Simulation summary

CHf2N4Zr3 (#166) by DFT-PBEsol -> density of states within about 0.4 eV of the Fermi energy 0.296 states/eV per atom
(11-20)-oriented MoTaW surface (#156), d_slab = 9.1 Å by DFT-PBE -> electron work function 4.59 eV
SSe3Sn2 (#6), 2D sheet, N = 2 layers by PBE+D3(BJ) -> average nearest-neighbour interatomic distance 2.665 Å, thickness between the outermost atoms 9.205 Å, average interlayer distance d 5.982 Å
(001)-oriented B19 MoPt surface, d_slab = 9.8 Å by DFT (LDA) -> computed bandgap energy 0.00 eV